Simulation summary

[r2SCAN on r2SCAN+rVV10 geometries] bare TiN(100), surface Ti atom (bonded to 5 N, and to Si of the adsorbate; level with the adsorbate-free surface's top heavy atom) beside intact adsorbed SiH3, coverage 0.86 per nm²: ground-state q_Bader(Ti) = 1.79 e, Bader atomic charge q(Ti) in the core-hole final state, hole charge counted = 1.41 e
[DFT (r2SCAN)] rock salt magnesium oxide, Ti_Mg–N_O pair, charge +1, atom: Ti with 1 N at 1.82 Å and 5 O at 2.04 to 2.25 Å, part of the defect: Ti Bader charge q (ground state) = 2.13 e
[r2SCAN on r2SCAN+rVV10 geometries] bare C54-TiSi2(001), surface Ti atom (bonded to 5 Si, and to 2 C of the adsorbate; level with the adsorbate-free surface's top heavy atom) beside intact adsorbed Mo(CO)6, coverage 0.64 per nm² (remark: the thin slab distorts; the surface is metastable, as it has a lower form; at best metastable, as a reacted form is lower): ground-state q_Bader(Ti) = 1.40 e, Bader atomic charge q(Ti) in the core-hole final state, hole charge counted = 1.00 e
[DFT (r2SCAN)] interstitial Ti in amorphous SiO2, defect charge +1, energetically preferred site of each cell, arithmetic mean over cells (remark: a learned potential made the glass): Bader partial charge of titanium = 1.93 e, N↑ − N↓ = 1 Bohr magnetons